Computed values

Compound & Case & Theory & Remark & Initial-state ΔBE(Ga 1s) vs. the Ga mean in the defect-free film [eV] & Initial-state gallium 1s core-electron binding energy minus that of the same atom without the defect [eV] \\
\hline
amorphous InGaZnO4 (cooled at 3 K/ps) & Ga atom (neighbours O at 1.81, 1.85, 1.87 and 1.87 Å; nearest metal Zn at 2.80 Å; 2.29 Å from the defect) at an O vacancy (charge +2; the missing O was bonded to 2 In, 1 Ga and 1 Zn; nearest metals In at 2.0 Å, Zn at 2.1 Å, Ga at 2.3 Å, In at 2.8 Å and In at 2.8 Å) & r²SCAN & not checked against measurements; a learned potential made the glass; includes a lasting rearrangement of the glass; without the cell's charged background, about 0.2 eV higher per unit of positive charge; with the core hole its sign may differ & 0.03 & 0.41 \\